First-principles data

| Formula | Space group | Method | Result |
|---|---|---|---|
| orthorhombic Nb3V3Pt2 | Pmm2, No. 25 | r2SCAN | mean Bader basin volume (Nb) 14.7 Å³; mean Bader basin volume (V) 11.8 Å³; mean Bader basin volume (Pt) 23.4 Å³ |
| monoclinic ScRhO3 | P2_1/c, No. 14 | r2SCAN | electrons per atom (filled shells, Sc 3d) 1.2; band centre from the valence band top (filled shells, Sc 3d) -4.37 eV; electrons per atom (filled shells, Rh 4d) 7.3; band centre from the valence band top (filled shells, Rh 4d) -2.63 eV; electrons per atom (filled shells, O 2p) 4.9; band centre from the valence band top (filled shells, O 2p) -4.29 eV |
| orthorhombic Ca2Zn5Sn | Cmcm, No. 63 | r2SCAN | interband ε2 (0.5 eV) 74; interband ε2 (0.75 eV) 57; interband ε2 (1 eV) 44; interband ε2 (1.25 eV) 27; interband ε2 (1.5 eV) 19; interband ε2 (2 eV) 16 |
| hexagonal Ba3Fe2RhO9 | P6_3mc, No. 186 | r2SCAN+U | hole mass (in the ab plane) 5.2 m_e; hole mass (along c) 4.8 m_e |
| cubic Ta6SnSb | Pm-3, No. 200 | r2SCAN | volume 18.4 Å³ per atom |
| orthorhombic YAuZn | Pnma, No. 62 | r2SCAN | mean Bader charge (Y) 1.75 e; mean Bader charge (Au) -1.63 e; mean Bader charge (Zn) -0.11 e |
| K2SrTiO4 | Pmn21 | r2SCAN | mean Bader charge (K) 0.83 e; mean Bader charge (Sr) 1.59 e; mean Bader charge (Ti) 2.18 e; mean Bader charge (O) -1.36 e |
| YFe11Si | C2/m | r2SCAN | states at the Fermi level per eV per atom of its element (Y 4d) 0.49; states at the Fermi level per eV per atom of its element (Fe 3d) 0.59; states at the Fermi level per eV per atom of its element (Si 3p) 0.29 |